First-principles data

r²SCAN+rVV10 run on Si(110):H, one H on each top Si atom, after substituting Cl for 0.8 H per nm², removal of one surface atom as SiCl(g), A = 1.25 nm² per surface cell (remark: not checked against measurements; an upper bound) finished: removal energy (at the easiest site found, with any ligands taken from the surface) = 5.72 eV
RPBE//r²SCAN+rVV10 run on initially bare Cu(111), after adsorbing 4.6 Cl per nm², removal of one surface atom as CuCl(g), 0.66 nm² cell (remark: not checked against measurements; an upper bound) finished: removal energy (at the easiest site found, with any ligands taken from the surface) = 2.69 eV